Computed values

Compound & Space group & System & Method & Remark & Result \\
\hline
amorphous carbon-doped silicon oxide (SiCOH) with a methyl/Si molar ratio of unity (represented by Si$_{22}$C$_{22}$O$_{33}$H$_{66}$) & - & reaction Si-CH3 + HF → Si-F + CH4 of one molecule with one Si-CH3 bond, single site chosen for a low-energy transition state: bond length 1.85 Å, Si under attack with 2 O and 2 C neighbors, departing C with 3 H and 1 Si neighbors and angles to the bond of 111°, 111° and 113° & transition-state theory on r2SCAN+rVV10 & not checked against measurements; the glass is a bond-switching model; no tunnelling or back reaction & pre-exponential factor including the ZPE term at 25 °C (log10 of the value in s⁻¹) 13.6; log10 of the rate constant in s⁻¹ from the pre-reaction complex at 400 °C -0.4; log₁₀ k$_{eff}$ (effective rate per bond in s⁻¹, equilibrium with 1 bar gas, 400 °C) -3.7; pre-exponential factor including the ZPE term at 400 °C (log10 of the value in s⁻¹) 12.7; log10 of the rate constant in s⁻¹ from the pre-reaction complex at 900 °C 4.9; log₁₀ k$_{eff}$ (effective rate per bond in s⁻¹, equilibrium with 1 bar gas, 900 °C) 0.3 \\
initially bare In$_{2}$O$_{3}$(111) slab in the bixbyite structure with 1.7 O/nm² removed and 2 Br added in place of each & - & removal of one surface atom as InBr3(g), in-plane supercell area: 1.78 nm2 & RPBE//r2SCAN+rVV10 & not checked against measurements; an upper bound & lowest-energy removal cost among the sites examined, any ligands taken off the surface 2.38 eV \\
unimolecular decomposition of OsI$_{2}$(g) to OsI(g) and I(g) & - & - & r2SCAN-D4//ωB97X-D3(BJ) & not checked against measurements; includes a large, rough spin-orbit shift; an electronic state is unsure & bond dissociation energy (BDE) at 0 K 3.00 eV \\
ordered In$_{0.75}$Al$_{0.25}$As & P-43m, #215 & Zr$_\text{Al}$ defect, chemically ordered alloy & HSE06 + a hydrogenic model with r2SCAN's band mass & spin-orbit coupling matters here, and is left out; less sure for a partly filled d or f shell; this method missed its lab check & charge-state transition level (+/0) referenced to the VBM 1.04 eV; charge-state transition level (+/0) under the CBM 0.00 eV \\
dissociation of adsorbed CH$_{3}$CH(CH$_{3}$)NC(CH$_{2}$)NCH(CH$_{3}$)CH$_{3}$ into adsorbed CH$_{3}$CH(CH$_{3}$)NC(CH$_{2}$)NC(CH$_{3}$)CH$_{3}$ and H on the Ni/Si-terminated NiSi(111) surface & - & - & harmonic transition-state theory on r2SCAN+rVV10//rev-vdW-DF2 & the same calculation in rev-vdW-DF2 missed its lab check on barriers; the barrier may be too low, as DFT didn't follow the whole path & log₁₀ of the forward rate constant k$_{f}$ (s⁻¹) at 200 °C 0.1; log₁₀ of the forward rate constant k$_{f}$ (s⁻¹) at 300 °C 2.3; log₁₀ of the forward rate constant k$_{f}$ (s⁻¹) at 400 °C 3.8; log₁₀(k_−1/s⁻¹), reverse step, per site with θ = 1 for each reacting adsorbate, T = 300 °C 1.3 \\
InGaZnO$_{4}$ (amorphous, quench rate = 270 K/ps) & - & O atom (neighbours In at 2.05 Å (which has 5 O), In at 2.05 Å (5 O), In at 2.10 Å (6 O)), pristine, quenched model 1, 1 eV broadening, energies calibrated against the measured ZnO peak & r2SCAN with half a core hole & such values missed their lab check; a learned potential made the glass & O K-edge absorption onset at a cross section of 0.25 Mb 531.06 eV; center of mass of the O K-edge XAS spectrum between 528 and 548 eV 538.73 eV; X-ray absorption peak energy E$_{p}$ (O K edge, 1st of 4 peaks) 532.7 eV; O K-edge absorption peak energy (2nd of 4 peaks) 536.1 eV; O K-edge photoabsorption peak location (no. 3 of 4) 538.1 eV; O K-edge NEXAFS peak position (4th of 4) 543.8 eV \\
indium gallium oxide (amorphous, 2 In per 1 Ga) & - & O atom (neighbours Ga at 1.87 Å (which has 4 O), In at 2.10 Å (3 O), In at 2.22 Å (6 O), In at 2.56 Å (6 O); 4.02 Å from the defect) at an O vacancy holding one H (charge 0; as H on metal; the missing O was bonded to 2 In and 2 Ga; nearest metals Ga at 1.9 Å, Ga at 2.1 Å, In at 2.2 Å, In at 2.6 Å and Ga at 3.4 Å) & HSE06 on r2SCAN geometries & not checked against measurements; a learned potential made the glass; it may ionize in a larger cell; this form is never the stable one in HSE06 & isotropic hyperfine interaction constant of the ¹⁷O nucleus -45.6 MHz; smallest-magnitude ¹⁷O A-tensor principal component -36.3 MHz; principal value of A(¹⁷O) with the second-largest magnitude -36.5 MHz; ¹⁷O hyperfine principal value (largest in magnitude) -64.0 MHz \\
CuAu-ordered Ga$_{0.5}$Al$_{0.5}$As & P-4m2, #115 & Na$_\text{Al}$ defect, chemically ordered alloy & DFT-HSE06 & may be too deep & E$_{ZPL}$ (electron capture, initial charge -1) 1.16 eV; reorganisation energy λ for electron capture by a centre of charge -1 0.25 eV; mean energy of the phonons coupled to electron capture by a center of charge -1 25 meV; Huang–Rhys factor (lower bound) for electron capture in the -1 charge state 9.9; classical ΔE$_{b}$ for nonradiative electron capture at charge -1 0.82 eV; emission maximum assuming radiative electron capture by a center of charge -1 0.91 eV \\
O-substituted wurtzite Al$_{0.67}$Sc$_{0.33}$N (anion-site fraction 12.5%) with compensating cation vacancies (cation-site fraction 4.17%) & - & stress-free, Al$_{30}$Sc$_{16}$N$_{42}$O$_{6}$ SQS supercell, one configuration, monodomain & DFT (LDA) & the same calculation in r2SCAN+rVV10 missed its lab check & 33 component of the piezoelectric strain tensor d 32.2 pm/V; 31 component of the piezoelectric strain tensor d -11.0 pm/V; 15 component of the piezoelectric strain tensor d -2.4 pm/V; piezoelectric strain coefficient d33,f of a laterally clamped film, along c 16.16 pm/V \\
an isolated pair of neutral Ga and Hg atoms & - & lowest electronic state found, relative to the separate atoms & scalar-relativistic MP2 & not checked against measurements & energy relative to the separated atoms at R = 1.4 Å 34.15 eV; energy relative to the separated atoms at R = 1.5 Å 21.91 eV; energy relative to the separated atoms at R = 1.6 Å 14.03 eV; energy relative to the separated atoms at R = 1.8 Å 5.647 eV; energy relative to the separated atoms at R = 2 Å 2.108 eV; energy relative to the separated atoms at R = 2.2 Å 0.573 eV \\
monoclinic HfO2 & P21/c & interstitial H next to interstitial N, charge +2, C1 symmetry & RPBE at r2SCAN's lattice & the structure may be metastable in r2SCAN & H···O distance from the defect H atom to the nearest acceptor it points toward 2.032 Å; bond length r(N–H) in the defect centre 1.038 Å \\
gaseous Ti(tBu)Cl3⁻ & - & doublet, anion of: (tert-butyl)trichlorotitanium & ωB97X-D3(BJ) & - & distance between the central Ti atom and a coordinating C atom 2.104 Å; center-to-ligand d$_{min}$(Ti–Cl) 2.304 Å; max. central atom-ligand distance d(Ti-Cl) 2.317 Å; minimum C-Ti-Cl angle 100 °; largest C–Ti–Cl bond angle 109 °; smallest angle subtended at titanium by two bonded chlorine atoms 110 ° \\
antipolar orthorhombic (Pbca) Hf0.5Zr0.5O2 with Gd on 6.25% of the cation sites, Ce on 3.12% of the cation sites and compensating vacancies on 1.56% of the O sites & - & stress-free, one quasi-random Zr15Hf14Gd2CeO63 cell & HSE06 on r2SCAN+rVV10 geometries & not checked against measurements; 4f levels left out & calculated E$_{gap}$ (counting any defect levels) 3.62 eV \\
[Al(H$_{2}$O)$_{6}$]³⁺(aq) + CH$_{4}$N$_{2}$O(aq) ⇌ [Al(CH$_{4}$N$_{2}$O)(H$_{2}$O)$_{5}$]³⁺(aq) + H$_{2}$O & - & ligand, in any protonation state: urea & PBE0-D3(BJ)/SMD//B3LYP-D4 with no outer waters & the same calculation in ωB97M-V/SMD missed its lab check; the method's mean absolute error on like measurements is 8.8 log units & log10 K$_{assoc}$ at T = 25 °C 3.1 \\
perovskite PrAlO3 & - & stress-free, space group R-3c, pseudocubic axes a ≤ b ≤ c & DFT-PBEsol & - & unit-cell edge length a 3.762 Å; b lattice parameter 3.763 Å; c 3.763 Å; unit-cell volume per formula unit (V/Z) 53.25 Å^3 \\
4-layer stack of BN in Ab Bc Ca Ab stacking & - & stacking read from the bottom up, capitals denote anions, perpendicular displacement field D/ε0, positive from bottom to top, ions clamped, steps taken as upper minus lower vacuum with the bare field's potential drop subtracted & HSE06 on r2SCAN+rVV10 geometries & not checked against measurements & electrostatic potential difference at -2 V/nm (above minus below, excluding the applied field's own drop) -1265.8 mV; electrostatic potential difference at 0 V/nm (above minus below, excluding the applied field's own drop) 343.3 mV; electrostatic potential difference at 2 V/nm (above minus below, excluding the applied field's own drop) 1954.8 mV \\